Simulation summary

C10H13AgO2S2 (P-1, #2)
functional: r2SCAN+rVV10
average electron effective mass: 5.20 m0

Sr2Mg2GeSi (P-6m2)
functional: DFT-r2SCAN
average electron effective mass: 0.22 m0